Calculated properties

| Crystal | Symmetry | System | Theory | Remark | Result |
|---|---|---|---|---|---|
| rhombohedral LaAlO3 | R-3c | Ca on La's site, net spin 1 μB at charge 0 and 0 μB at charge -1 | HISS | from an extrapolated curve; such barriers missed their lab check, and real ones can be far lower | classical h⁺ capture barrier (CCD curve crossing, q_initial = -1) 0.05 eV; Marcus barrier for valence-band hole capture by the -1 charge state 0.07 eV |
| aqueous-phase hydrolysis of the In-As linkage by H3O⁺ in the In(OH)2(H2O)-AsH2 cluster representing InAs | - | reactants plus 3 explicit H2O, etchant conc. 1 M, hydrolysis route | ωB97M-V/C-PCM//B3LYP-D4 | this method missed its lab check; includes the metal's uptake of water; the metal may hold too few waters | relative Gibbs energy of transition state 1 with respect to the separated reactants, 3 H transfers, at 25 °C 58.0 kJ/mol; ΔG(intermediate) vs. separated reactants (bond intact, no new ligand on the metal except H2O, 25 °C) -1.0 kJ/mol; ΔG‡(TS2) with respect to the separated reactants for In–As bond scission at 25 °C 15.2 kJ/mol; product-complex free energy at 25 °C, referenced to the free reactants 0.6 kJ/mol |
| diamond-cubic Ge | Fd-3m | P on Ge's site next to Si on Ge's site, at the measured lattice, charge +1, C3v symmetry, local vibrational mode: the 3rd highest of 3, 2-fold degenerate | r2SCAN meta-GGA | - | kinetic energy distribution (KED) fraction for the P atom in the defect 0.69; kinetic energy distribution (KED) fraction for the Si atom in the defect 0.06; kinetic energy fraction of the mode localised on the largest contributor of the 3 Ge neighbours at 2.43 Å from the defect P 0.06; squared amplitude of the normalized mass-weighted eigenvector on a Ge atom 2.43 Å from the defect P, 2nd largest of 3 such values 0.06; mode KE fraction on one Ge at 2.43 Å from defect P (3rd highest of 3 values) 0.06 |
| 4H-SiC | P63mc | vacancy of C next to a vacancy of Si, in its lowest form at each charge | HSE06 hybrid DFT | not checked against measurements | min eig(Pij), elastic dipole tensor, q = -1, EF − E_VBM = 0 (positive for expansion) -8.0 eV; elastic dipole P_mid (intermediate eigenvalue, positive for outward expansion of the crystal), charge -1, EF = VBM -0.3 eV; largest principal elastic dipole component, q = -1, Fermi level referenced to and set at the VBM (positive sign for lattice dilation) 6.1 eV |